Calculated properties

With DFT (LDA), we obtain for trigonal CdGe2Cl6 [P-3m1, no. 164] (remark: without LO-TO splitting) an ω_max(Γ) of 271 1/cm.

Calculations on rhombohedral SnBi2PbO6 [R32, no. 155] (at a pressure of 7.5 GPa) with DFT-PBEsol yield a volume strain εV of -8.128 %.